Computed values

| formula | space group | case | theory | remark | ²⁹Si isotropic hyperfine coupling constant [MHz] | A_dip(²⁹Si) (A∥ = A_iso + 2A_dip) [MHz] |
|---|---|---|---|---|---|---|
| c-silicon | - | substitutional Cu (Cu_Si), charge +1, spin 1, about C3v symmetry, nucleus: Si with 4 Si at 2.35 to 2.36 Å, 5.94 Å from the atom with the most spin, mean of 6 alike | HSE06 | the ground state is unsure; the isotropic part lacks core polarization | -6.39 | -2.32 |
| 4H-silicon carbide | P6_3mc | vacancy–Ti complex (v_Si–Ti_Si), 4H polytype, charge -3, spin 1/2, on the hexagonal site of Si and the quasi-cubic site of Si, about C1 symmetry, nucleus: Si with 4 C at 1.83 to 1.90 Å, 1.83 Å from the atom with the most spin | PBEsol on HSE06 geometries | the isotropic part lacks core polarization | 20.7 | 0.30 |
| beta-silicon nitride | - | H–C complex (H_i–C_Si), charge 0, spin 1/2, about Cs symmetry, nucleus: Si with 4 N at 1.72 to 1.77 Å, 2.72 Å from the atom with the most spin, mean of 2 alike | HSE06 | this charge is never the stable one; the isotropic part lacks core polarization | -27.2 | -1.85 |